DFT results

Calculations on cubic HfMnIrRh(110) surface in F4̄3m, cubic (8.9 Å film) with HSE06 yield a calculated band gap of 0.00 eV.

With HSE06, we obtain for orthorhombic Ti₃Sn a density of states within about 0.2 eV of the Fermi level of 0.647 states/eV per atom.

With rMS-RPBEl, we obtain for orthorhombic Ta₂NbWIr in Fmm2, orthorhombic a density of states within about 0.4 eV of the Fermi level of 0.617 states/eV per atom.

In the lab, undoped CdP2 (phase not stated) shows a band gap of 1.93 eV (approximate). With TM, we obtain for a manganese-on-phosphorus substitution (site 2 of 2) in orthorhombic cadmium diphosphide (1 in 16) a calculated widest gap near the Fermi level of 0.260 eV and a calculated gap between filled and empty levels of 0.260 eV.

With PBEsol, we obtain for a neutral W-on-Ta antisite (site 3 of 3) in Ti5Ta5W2 in C2/m (36-atom cell) a density of states within about 0.4 eV of the Fermi level of 1.339 states/eV per atom.

With PBEsol, we obtain for a cadmium-on-magnesium substitution in tetragonal Mg₂MnRh₃ in P4/mmm, tetragonal (1 in 8) a density of states within about 0.4 eV of the Fermi level of 0.759 states/eV per atom, a net spin moment of the cell of 0.041 μB and a largest spin moment on one atom of 3.342 μB.

Calculations on orthorhombic Cs₂TaBrCl₃I₂ in Fmm2, orthorhombic with r²SCAN yield an elastic Debye temperature of 115.0 K.

Calculations on the (010) surface of Pd4Au5 in Immm (8.5 Å film) with r²SCAN yield a work function of 4.87 eV.

Calculations on orthorhombic La₄RuIr in Cmmm, orthorhombic with r²SCAN yield a volume of 32.9 Å³ per atom.

With HSE03, we obtain for a sodium-on-calcium substitution in tetragonal Ca₂PdAu in P4/mmm, tetragonal (1 in 16) a density of states within about 0.4 eV of the Fermi level of 0.365 states/eV per atom.

With r²SCAN, we obtain for rhombohedral YPt₂Pd₃ in R3̄m, rhombohedral a formation energy of -0.63 eV per atom.

With PBEsol, we obtain for neutral hydrogen in an interstitial position in rhombohedral Sc₄Pt₃Ag in R3̄m, rhombohedral (32-atom cell, from the pure elements) a formation energy of -0.15 eV.

With LDA, we obtain for monoclinic MgHgSe₂ in P2₁/m, monoclinic a calculated widest gap near the Fermi level of 0.231 eV and a calculated gap between filled and empty levels of 0.231 eV.

Calculations on the (11-20) surface of NiAg2Cu4 in R3m (6.6 Å film) with HSEsol yield a magnetic moment of 0.13 μB per atom.

With r2SCAN+rVV10, we obtain for a selenium-on-bromine substitution (site 1 of 2) in monoclinic Tl₂ReBr₆ in C2/m, monoclinic (1 in 24) (remark: not the ground state) a substitution energy of 1.54 eV.

With PET-MAD-S 1.6 (machine-learned potential), we obtain for orthorhombic Mg₂TiCuZn₂CdSi₂ in Amm2, orthorhombic a volume of 16.3 Å³ per atom.